DFT results

r2SCAN+rVV10 run on single-silanol-terminated (101) surface of α-cristobalite SiO2 with a hydroxyl density of 4.9 nm⁻², etch step (*O)2HfF2 + HF(g) + H2O(g) → (*O)HfF3 + *OH + H2O(g) (HF breaking the Hf-O back bond, with H2O as the proton's relay; once the site has reacted with 1 HF; Hf in place of the reacting Si atom; the site also has a dative bond to *OH), simulation cell of 1.63 nm² finished: length of the new Hf-F bond in the product = 1.93 Å, length of the new O-H bond in the product = 0.97 Å
r2SCAN+rVV10 run on clean m-HfO2(001), etch step *HfF2 + HF(g) → *HfF2-F + H (on 1 O) (HF splitting its H-F bond; once the site has reacted with 2 HF), surface area of 1.06 nm² per cell (remark: the product is barely a minimum; the surface is metastable, as it has a lower form) finished: length of the new Hf-F bond in the product = 2.22 Å